α-quartz SiO₂, hydrogen–hydrogen defect pair (Hᵢ–Hᵢ), q = 0 / DFT (r2SCAN) (remark: such values missed their lab check) / initial-state O 1s binding-energy shift from the perfect crystal (mean over 2 atoms 2.4 Å from the defect's centre, the lower in value of 2 sorts there) -0.08 eV / initial-state O 1s binding-energy shift from the perfect crystal (mean over 2 atoms 2.4 Å from the defect's centre, the higher in value of 2 sorts there) -0.01 eV / initial-state O 1s binding-energy shift from the perfect crystal (mean over 2 atoms 2.5 Å from the defect's centre) 0.00 eV / initial-state O 1s binding-energy shift from the perfect crystal (mean over 2 atoms 2.7 Å from the defect's centre) 0.04 eV / initial-state O 1s binding-energy shift from the perfect crystal (mean over 2 atoms 4.6 Å from the defect's centre) -0.07 eV
alpha-Al₂O₃ (R3̄c), aluminum vacancy (V_Al), q = -3 / DFT (r2SCAN) (remark: such values missed their lab check) / initial-state O 1s binding-energy shift from the perfect crystal (mean over 6 atoms 1.9 Å from the defect's centre) -1.19 eV / initial-state O 1s binding-energy shift from the perfect crystal (mean over 6 atoms 3.7 Å from the defect's centre) -2.20 eV
monoclinic HfO₂, phosphorus substituting for oxygen (P_O), +1 charge state, on the oxygen site with 3 hafnium neighbors between 2.04 and 2.14 Å / DFT (r2SCAN) (remark: such values missed their lab check) / initial-state O 1s binding-energy shift from the perfect crystal (one atom 3.0 Å from the defect's centre) 0.11 eV / initial-state O 1s binding-energy shift from the perfect crystal (one atom 3.3 Å from the defect's centre, the lower in value of 2 sorts there) 0.08 eV / initial-state O 1s binding-energy shift from the perfect crystal (one atom 3.3 Å from the defect's centre, the higher in value of 2 sorts there) 0.28 eV / initial-state O 1s binding-energy shift from the perfect crystal (one atom 3.4 Å from the defect's centre) 0.19 eV / initial-state O 1s binding-energy shift from the perfect crystal (one atom 3.8 Å from the defect's centre) 0.38 eV / initial-state O 1s binding-energy shift from the perfect crystal (one atom 4.0 Å from the defect's centre) 0.38 eV
InGaZnO₄ (P2/m), vacancy–aluminum defect pair (V_O–Al_Ga), host with row-type Ga–Zn order, defect in charge state 0 on the O site (neighbors: 2 Ga at 1.88–2.15 Å, 2 Zn at 1.97 Å) / DFT (r2SCAN) (remark: such values missed their lab check) / initial-state O 1s binding-energy shift from the perfect crystal (one atom 1.8 Å from the defect's centre) -0.09 eV / initial-state O 1s binding-energy shift from the perfect crystal (mean over 2 atoms 1.9 Å from the defect's centre) 0.11 eV / initial-state O 1s binding-energy shift from the perfect crystal (one atom 3.0 Å from the defect's centre) 0.02 eV / initial-state O 1s binding-energy shift from the perfect crystal (mean over 2 atoms 3.4 Å from the defect's centre, the lower in value of 2 sorts there) -0.08 eV / initial-state O 1s binding-energy shift from the perfect crystal (mean over 2 atoms 3.4 Å from the defect's centre, the higher in value of 2 sorts there) 0.03 eV / initial-state O 1s binding-energy shift from the perfect crystal (one atom 4.0 Å from the defect's centre) -0.11 eV
ordered Hf₀.₅Zr₀.₅O₂ (Pc), hydrogen–fluorine defect pair (Hᵢ–F_O), polar orthorhombic phase, alternating Hf/Zr (001) layers, charge state -2, O site coordinated by 2 Zr (2.04–2.16 Å) and 1 Hf (2.13 Å) / DFT (r2SCAN) (remark: such values missed their lab check) / initial-state O 1s binding-energy shift from the perfect crystal (one atom 2.2 Å from the defect's centre) -0.41 eV / initial-state O 1s binding-energy shift from the perfect crystal (one atom 2.5 Å from the defect's centre) -0.04 eV / initial-state O 1s binding-energy shift from the perfect crystal (one atom 2.6 Å from the defect's centre) -0.35 eV / initial-state O 1s binding-energy shift from the perfect crystal (one atom 2.8 Å from the defect's centre) -0.17 eV / initial-state O 1s binding-energy shift from the perfect crystal (one atom 2.9 Å from the defect's centre) -0.29 eV / initial-state O 1s binding-energy shift from the perfect crystal (one atom 3.0 Å from the defect's centre) -0.35 eV
HfSiO4 (I41/amd), Sn on Hf's site, charge 0 / DFT (r2SCAN) (remark: such values missed their lab check) / initial-state O 1s binding-energy shift from the perfect crystal (mean over 4 atoms 2.1 Å from the defect's centre) 0.23 eV / initial-state O 1s binding-energy shift from the perfect crystal (mean over 4 atoms 2.3 Å from the defect's centre) -0.02 eV
tetragonal rutile SnO₂, fluorine substituting for oxygen (F_O), q = +1 / DFT (r2SCAN) (remark: such values missed their lab check) / initial-state O 1s binding-energy shift from the perfect crystal (one atom 2.6 Å from the defect's centre) 0.73 eV / initial-state O 1s binding-energy shift from the perfect crystal (mean over 8 atoms 2.9 Å from the defect's centre) 0.46 eV / initial-state O 1s binding-energy shift from the perfect crystal (mean over 2 atoms 3.2 Å from the defect's centre) 0.39 eV / initial-state O 1s binding-energy shift from the perfect crystal (one atom 3.4 Å from the defect's centre) 0.30 eV
β-Ga₂O₃ (C2/m), hydrogen in an interstitial position (Hᵢ), q = +1 / DFT (r2SCAN) (remark: such values missed their lab check) / initial-state O 1s binding-energy shift from the perfect crystal (one atom 1.1 Å from the defect's centre) 1.89 eV / initial-state O 1s binding-energy shift from the perfect crystal (one atom 1.4 Å from the defect's centre) 1.13 eV / initial-state O 1s binding-energy shift from the perfect crystal (mean over 4 atoms 2.6 Å from the defect's centre) 0.39 eV / initial-state O 1s binding-energy shift from the perfect crystal (mean over 2 atoms 3.3 Å from the defect's centre) 0.37 eV / initial-state O 1s binding-energy shift from the perfect crystal (one atom 3.4 Å from the defect's centre) 0.32 eV
monoclinic ZrO₂, germanium–chlorine defect pair (Ge_Zr–Cl_O), +1 charge state, on the oxygen site with 3 zirconium neighbors between 2.05 and 2.16 Å / DFT (r2SCAN) (remark: such values missed their lab check) / initial-state O 1s binding-energy shift from the perfect crystal (one atom 3.3 Å from the defect's centre) 0.24 eV / initial-state O 1s binding-energy shift from the perfect crystal (one atom 3.5 Å from the defect's centre) 0.13 eV / initial-state O 1s binding-energy shift from the perfect crystal (one atom 3.8 Å from the defect's centre) 0.10 eV / initial-state O 1s binding-energy shift from the perfect crystal (one atom 3.9 Å from the defect's centre) 0.22 eV / initial-state O 1s binding-energy shift from the perfect crystal (one atom 4.0 Å from the defect's centre) 0.15 eV / initial-state O 1s binding-energy shift from the perfect crystal (one atom 5.0 Å from the defect's centre) 0.33 eV
rutile GeO₂ (P4₂/mnm), vacancy–fluorine defect pair (V_O–F_O), q = +1 / DFT (r2SCAN) (remark: such values missed their lab check) / initial-state O 1s binding-energy shift from the perfect crystal (one atom 5.0 Å from the defect's centre) 0.56 eV / initial-state O 1s binding-energy shift from the perfect crystal (one atom 5.2 Å from the defect's centre) 0.63 eV
cubic In₂O₃, hydrogen–silicon defect pair (Hᵢ–Si_In), +2 charge state, on the indium site with 6 oxygen neighbors between 2.13 and 2.23 Å / DFT (r2SCAN) (remark: such values missed their lab check) / initial-state O 1s binding-energy shift from the perfect crystal (one atom 3.6 Å from the defect's centre, the lower in value of 2 sorts there) 0.57 eV / initial-state O 1s binding-energy shift from the perfect crystal (one atom 3.6 Å from the defect's centre, the higher in value of 2 sorts there) 0.99 eV / initial-state O 1s binding-energy shift from the perfect crystal (one atom 3.7 Å from the defect's centre, the lower in value of 2 sorts there) 0.04 eV / initial-state O 1s binding-energy shift from the perfect crystal (one atom 3.7 Å from the defect's centre, the higher in value of 2 sorts there) 0.50 eV